Relaxed structures from a DFT study of NH2 adsorbed on fluorinated α-Al2O3(1-102), with 8.2 terminal F and 8.2 bridging F per nm²

They can include metastable forms and reference structures, such as a clean host or a free molecule. Learned potentials proposed many of the starting structures, and made any amorphous part.

A slab (Al60F40H2NO70, net moment 1 μB), relaxed in r2SCAN+rVV10 with the first 60 atoms held:
173
Lattice="10.7983 0 0 0.6738 11.2722 0 0 0 29" pbc="T T F"
F 8.85 0.266 5
F 0.411 1.904 5.001
F 4.666 2.52 5.001
F 7.024 4.159 5.001
F 0.482 4.775 5.001
F 2.84 6.413 5.001
F 7.095 7.029 5
F 9.453 8.667 5.001
F 2.911 9.284 5.001
F 5.269 10.922 5.001
F 1.98 0.335 6.452
F 6.678 0.714 6.452
F 8.594 2.59 6.452
F 2.493 2.968 6.452
F 4.409 4.844 6.452
F 9.107 5.222 6.452
F 11.023 7.099 6.452
F 4.922 7.477 6.452
F 6.838 9.353 6.452
F 0.738 9.731 6.452
Al 8.525 0.551 6.565
Al 0.829 1.789 6.566
Al 4.34 2.805 6.566
Al 7.442 4.043 6.566
Al 10.954 5.06 6.566
Al 3.258 6.297 6.566
Al 6.769 7.314 6.565
Al 9.871 8.552 6.565
Al 2.585 9.569 6.565
Al 5.686 10.806 6.566
O 10.213 0.896 7.395
O 4.372 1.134 7.395
O 6.029 3.15 7.395
O 10.986 3.389 7.395
O 1.844 5.405 7.395
O 6.801 5.643 7.395
O 8.458 7.659 7.395
O 2.617 7.898 7.395
O 4.273 9.914 7.395
O 9.231 10.152 7.395
Al 2.865 0.33 8.176
Al 6.187 1.45 8.176
Al 9.479 2.585 8.176
Al 2.002 3.704 8.176
Al 5.295 4.839 8.176
Al 8.616 5.959 8.176
Al 1.11 7.094 8.176
Al 4.431 8.213 8.176
Al 7.724 9.348 8.176
Al 11.045 10.468 8.176
O 8.004 1.367 8.489
O 1.796 1.802 8.488
O 3.819 3.622 8.489
O 8.411 4.057 8.489
O 10.433 5.876 8.489
O 4.226 6.311 8.489
O 6.248 8.13 8.489
O 10.84 8.565 8.489
O 2.063 10.385 8.489
O 6.655 10.82 8.489
O 5.491 1.735 9.847
O 10.1 2.16 9.85
O 8.337 8.912 9.849
O 10.351 10.744 9.85
O 4.151 11.172 9.848
O 1.314 3.982 9.854
O 5.905 4.412 9.855
O 7.92 6.233 9.854
O 1.722 6.665 9.853
O 3.733 8.488 9.852
Al 8.59 0.926 10.187
Al 1.118 2.048 10.192
Al 4.407 3.183 10.193
Al 7.721 4.301 10.188
Al 11.023 5.434 10.191
Al 3.539 6.562 10.192
Al 6.832 7.697 10.194
Al 10.146 8.822 10.191
Al 2.647 9.952 10.194
Al 5.965 11.066 10.198
O 7.101 0.079 10.861
O 1.227 0.342 10.894
O 2.921 2.352 10.921
O 7.852 2.604 10.902
O 9.53 4.606 10.924
O 3.664 4.858 10.929
O 5.34 6.854 10.923
O 10.274 7.113 10.919
O 1.153 9.112 10.914
O 6.085 9.354 10.908
Al 3.058 0.634 11.639
Al 6.353 1.745 11.614
Al 9.659 2.883 11.623
Al 2.179 4.016 11.649
Al 5.456 5.141 11.642
Al 8.778 6.285 11.622
Al 1.276 7.412 11.627
Al 4.594 8.539 11.631
Al 7.885 9.682 11.637
Al 11.213 10.794 11.633
O 4.859 0.526 11.969
O 9.458 0.976 11.981
O 0.676 2.798 11.979
O 5.287 3.231 12
O 7.278 5.049 11.977
O 1.085 5.479 11.981
O 3.086 7.302 11.975
O 7.694 7.732 11.978
O 9.702 9.564 11.978
O 3.504 9.976 11.98
O 6.967 1.282 13.223
O 2.286 0.862 13.28
O 8.982 3.15 13.34
O 0.59 7.66 13.348
O 5.162 8.093 13.349
O 7.194 9.913 13.329
O 0.983 10.339 13.339
O 2.776 3.594 13.365
O 4.8 5.426 13.365
O 9.364 5.848 13.352
Al 8.675 1.256 13.642
Al 1.304 2.325 13.635
Al 7.911 4.606 13.609
Al 0.394 5.76 13.645
Al 3.685 6.904 13.641
Al 6.982 8.065 13.633
Al 10.323 9.148 13.644
Al 5.525 0.244 13.747
Al 4.64 3.356 13.709
Al 2.817 10.293 13.662
O 10.572 1.571 14.445
O 4.608 1.735 14.376
O 0.551 4.066 14.422
O 2.207 6.079 14.434
O 7.162 6.36 14.424
O 8.825 8.352 14.439
O 6.459 3.862 14.512
O 2.971 8.558 14.455
O 4.593 10.585 14.482
O 9.575 10.856 14.461
Al 5.695 5.482 15.05
Al 9.964 3.145 15.189
Al 2.272 4.375 15.18
Al 8.854 6.7 15.195
Al 1.552 7.682 15.253
Al 4.662 8.948 15.265
Al 8.159 9.958 15.265
Al 11.259 11.176 15.257
Al 3.382 0.907 15.351
F 2.153 2.331 15.367
F 4.124 4.234 15.374
F 8.761 4.6 15.367
F 10.681 6.497 15.381
F 4.609 6.841 15.437
F 6.494 8.708 15.378
F 11.196 9.137 15.389
F 2.274 10.989 15.382
F 6.989 11.255 15.395
F 8.281 2.173 15.493
Al 6.955 3.289 16.276
F 6.251 4.971 16.644
F 10.229 0.253 16.82
F 10.311 3.176 16.815
F 1.968 4.624 16.769
F 8.491 6.713 16.804
F 1.912 7.538 16.837
F 8.627 9.685 16.813
F 5.831 2.259 16.857
F 4.36 9.102 16.861
F 3.542 0.744 16.962
N 8.146 3.533 17.788
H 8.472 4.436 18.133
H 8.539 2.77 18.337
